Calculated properties

| Crystal | Symmetry | Case | Functional | Result |
|---|---|---|---|---|
| tetragonal BaHgAsF | P4/nmm, #129 | - | SevenNet-0 (machine-learned potential) | energy of formation -1.73 eV per atom |
| (010)-oriented orthorhombic Pd2Se3 surface | Pbcn, #60 | 6.5 Å thin film | r2SCAN meta-GGA | surface energy 0.59 J/m² |
| TiFeCo4 | F-43m | Ni substituting for Co, 1 in 16 | PBEsol+DMFT | largest lasting moment of a d shell in the paramagnet 2.530 μB; largest instantaneous moment of a d shell 2.756 μB |
| tungsten ditelluride | - | Bi_{Te} in a sheet, 1 in every 24 substituted | revTPSS | work function 4.84 eV |